Computed values

At the DFT (PBEsol) level, AlGaBP3 (Imm2, #44) shows a volume of 17.1 Å³/atom. According to DFT (PBEsol), SnTiS4 (P2221, #17) has a hole mass (harmonic mean over directions) of 1.583 m_e, a shear modulus (Hill average) of 8.77 GPa, a Young's modulus (Hill average) of 21.71 GPa, a Poisson's ratio (Hill average) of 0.237 and a longitudinal speed of sound in a polycrystal of 2.823 km/s. At the MS-B86bl level, Pt2Hf3 (P-3m1, #164) shows a volume of 20.6 Å³/atom. According to DFT (PBEsol), SnCuLa (P63mc, #186) (remark: without LO-TO splitting) has a top optical phonon of 175 cm-1. At the vdW-DF3-opt2 level, Pt3K2Se4 (Fmmm, #69) (remark: doubtful: it relaxed to a cell whose proportions differ from the given one's by over 8%) shows an energy of formation of -0.63 eV/atom. According to DFT (PBEsol), Zr2CAs (R3m, #160) has a volume of 16.0 Å³/atom. According to vdW-DF3-opt2, TaZn3 (Pm-3m) has a density of states within about 0.2 eV of the Fermi level of 0.317 states/eV per atom and a mean Fermi velocity of 5.919 10⁵ m/s. At the DFT (PBEsol) level, Ru3WO8 (Immm, #71) (remark: without LO-TO splitting) shows a top optical phonon of 774 cm-1.